When diffusion of the Ti self-interstitial along the (113) twin boundary in C54 TiSi2 (with a the shortest axis and c the longest) is calculated with PBEsol (remark: not checked against measurements), the defect segregation energy, E_seg, from the TiSi2 bulk to the boundary (negative for attraction) is -2.97 eV.
When diffusion of the Ti self-interstitial along the metastable form of the coincidence interface of C54 TiSi2(001) with N-terminated wurtzite AlN(000-1) (4:9 surface cell match, 0.1° rotation, AlN strained by 2.5% and 1.9%, a < b < c setting) is calculated with r2SCAN (remark: this method missed its lab check; an idealized interface; the defect's lowest form includes an antisite, and might come apart; not relaxed in its magnetic state; the clean interface may be only metastable), the defect segregation energy, E_seg, from the TiSi2 bulk to the boundary (negative for attraction) is -3.89 eV.
When diffusion of the Ti vacancy along the coincidence interface of C54 TiSi2(001) with Si-terminated 3C-SiC(111) (matched at 3:7 surface cells, rotated by 10.7°, SiC strained by 1.6% and 1%, with a the shortest axis and c the longest) is calculated with PBEsol (remark: the same calculation in r2SCAN missed its lab check; an idealized interface; may depend on the cell's width), the defect segregation energy, E_seg, from the TiSi2 bulk to the boundary (negative for attraction) is -1.99 eV.
When diffusion of the Si self-interstitial along the coincidence interface of C54 TiSi2(001) with bcc Ta(110) (matched at 6:15 surface cells, rotated by 10.7°, Ta strained by 1.6% and 0.2%, with a the shortest axis and c the longest) is calculated with RPBE (remark: the same calculation in r2SCAN missed its lab check; an idealized interface; metastable, as the host can rebuild around the defect), the defect segregation energy, E_seg, from the TiSi2 bulk to the boundary (negative for attraction) is -1.81 eV.
When diffusion of the Ti self-interstitial along the coincidence interface of C54 TiSi2(001) with Ru(0001) (matched at 1:3 surface cells, rotated by 29.9°, Ru strained by 2% and 1.4%, with a the shortest axis and c the longest) is calculated with PBEsol (remark: the same calculation in r2SCAN missed its lab check; an idealized interface; metastable, as the host can rebuild around the defect; the defect's lowest form includes an antisite, and might come apart), the defect segregation energy, E_seg, from the TiSi2 bulk to the boundary (negative for attraction) is -0.49 eV.